Formula; Symmetry; System; Theory; Remark; Result
monoclinic Zn₅CdS₆; Cm, monoclinic; neutral S vacancy (VS) (site 4 of 6), 48-atom cell, from the pure elements; DFT-HSE06; -; E_f 3.8 eV
trigonal Mo₄S₅Se₂Te; P3m1, trigonal; P-for-S substitution (PS) (site 3 of 5), 1 in 15; r2SCAN+D3(BJ); -; "lattice parameter along the a axis 3.253 Å; unit-cell parameter c 25.08 Å; per-atom volume change ΔV/V0 -0.839 %"
orthorhombic In₂Pd₃As; Cmc2₁, orthorhombic; (010) facet, 10.2 Å film; DFT-r2SCAN; -; D(E) averaged from about 0.2 eV below to about 0.2 eV above EF 0.522 states/eV per atom
LaRu4Cu3O12; Im-3; F substituting for O, 1 in 24; DFT-PBEsol; -; D(E) averaged from about 0.4 eV below to about 0.4 eV above EF 0.768 states/eV per atom
monoclinic Co₂ZrHf₅; Cm, monoclinic; -; DFT-HSE06; -; calculated Eg 0.0 eV
BaSr4Zn; P4/mmm; -; HISS; -; calculated Eg 0.0 eV
4H(a)-TaSe₂; -; -; r2SCAN+D3(BJ)-ATM+SOC; -; D(E) averaged from about 0.4 eV below to about 0.4 eV above EF 0.605 states/eV per atom
rhombohedral Al₂CuTi; R3̄m, rhombohedral; (112̄0) facet, 4.2 Å film; DFT-r2SCAN; -; "average nearest-neighbor distance 2.560 Å; slab thickness between the outermost nuclei 2.809 Å; closest atom–atom distance 2.431 Å"
rhombohedral Al₃InP₂As₂; R3m, rhombohedral; Si-for-P substitution (SiP) (next to 1 Al and 3 In), 1 in 8; DFT (LDA); doubtful: the moment doesn't fit the electron count, so bands are partly filled on this k-mesh; "calculated largest spacing between adjacent energy levels near the Fermi level 0.634 eV; calculated gap between the highest occupied and lowest unoccupied levels 0.000 eV"
tetragonal InZn₂Au₂; I4/mmm, tetragonal; neutral In vacancy (VIn), 25-atom cell, from the pure elements; DFT-r2SCAN; -; E_f 0.7 eV
Fe2CoGe; F-43m; Rh substituting for Fe (next to 4 Fe and 4 Ge), 1 in 16; DFT-r2SCAN; -; substitution energy E_sub -1.0 eV
orthorhombic CuPdSr₂As₄; Amm2, orthorhombic; (010) facet, 11.0 Å film; vdW-DF-cx; doubtful; D(E) averaged from about 0.2 eV below to about 0.2 eV above EF 0.501 states/eV per atom
tetragonal In₂IrO₆; P4₂/mnm, tetragonal; -; DFT-PBEsol; doubtful; "VRH shear modulus G 49.06 GPa; Hill-averaged Young's modulus 134.9 GPa; elastic tensor component C11 193.3 GPa; elastic tensor component C12 176.9 GPa; elastic tensor component C13 140.5 GPa; elastic tensor component C33 337.9 GPa"
orthorhombic Sn₂Ca₃SrO₈; Amm2, orthorhombic; -; DFT-HSE06; doubtful: the cell and its end members may not have kept one structure; alloy formation enthalpy from the I4/mmm parent compounds Sr₂SnO₄ and Ca₂SnO₄ 7.079 meV per atom
Ca2PdAu; Fm-3m; (110) surface, 12.5 Å film; PET-OMAD-S (machine-learned potential); -; specific surface energy 0.7 J m-2
tetragonal Ga₃RhSr; I4mm, tetragonal; (100) facet, 10.8 Å film; DFT-r2SCAN; -; specific surface energy 1.0 J m-2